monoclinic hafnium(IV) oxide, gold-for-hafnium substitution (AuHf), net spin 0 μB at charge +1 and 1 μB at charge 0, in a metastable form at charge 0 by HSE06 (remark: one charge is never the lowest (negative U)) -> total mass-weighted distortion ΔQ (+1/0) 2.25 amu^½ Å, max. atomic displacement, +1/0 0.25 Å